Ru [P6_3/mmc], complex of an interstitial C atom and a substitutional P_Ru defect, 96-site supercell by r²SCAN => C-P distance (in the most stable configuration found) 1.74 Å